First-principles data

Task: estimate the r2SCANh result for ScGa2N3 [Immm].
Answer: calculated band-gap energy 2.85 eV

Q: What does LDA give for AsCaClMg [R3̄m]?
A: The calculated band-gap energy is 1.84 eV.

Task: estimate the HSE06 result for CsIN₃Rb [P42₁2].
Answer: calculated band-gap energy 5.17 eV

Q: What does HSE12 give for CdPb₅S₆ [P3̄m1]?
A: The calculated band-gap energy is 1.15 eV.